Calculated properties

Formula & Symmetry & Case & Theory & E_surf [J m⁻²] \\
\hline
OsSi2 & Cmce & (110) surface & r2SCAN & 1.68 \\
YSbSe3(001) surface & P2_1/m & - & r2SCAN & 0.04 \\
NaLi6Au5 & Immm & (103) surface & r2SCAN & 0.64 \\
Ti2Ge3Si(102) surface & Pmma & - & PBEsol & 1.43 \\
Sn2HgMgAs4(100) surface & I-4 & - & r2SCAN+rVV10 & 0.69 \\
Nb7Ta(101) surface & I4/mmm & - & r2SCAN & 2.50 \\
Ir3La(01-15) surface & R-3m & - & r2SCAN & 1.90 \\
D022 ZrAl3 & I4/mmm & (112) surface & r2SCAN & 1.55 \\
Pd3Ca2Ge(20-25) surface & R-3m & - & r2SCAN+rVV10 & 1.23 \\
BiSn2Te(10-14) surface & R-3m & - & r2SCAN+rVV10 & 0.35 \\
NbGaGe & Fdd2 & (010) surface & r2SCAN & 1.83 \\
Co5Al6 & Immm & (100) surface & r2SCAN & 2.18 \\
SnHf2Sb3(011) surface & Pmn2_1 & - & r2SCAN+rVV10 & 1.13 \\
Ti4CO & I41md & (310) surface & r2SCAN & 2.39 \\
α-cadmium sulphate(011) surface & - & - & r2SCAN+rVV10 & 0.50 \\
InHf6N3 & P21/m & (20-1) surface & r2SCAN & 1.48 \\
VSc3N4(010) surface & Cmmm & - & r2SCAN & 1.38 \\
NbNiLiO4(100) surface & P4_322 & - & r2SCAN & 1.05 \\
BaSe2S(101) surface & P-42_1m & - & r2SCAN & 0.33 \\
AgLa2N(151) surface & Cmcm & - & r2SCAN & 0.77 \\
ScNb2Al4 & I4/mmm & (101) surface & r2SCAN & 1.92 \\
Ir2NaO6(0001) surface & P-31m & - & r2SCAN & 0.30 \\
Zn15Mg8CaS24(11-1) surface & P1 & - & r2SCAN & 0.51 \\
KSCN & Pbcm & (102) surface & r2SCAN+rVV10 & 0.26 \\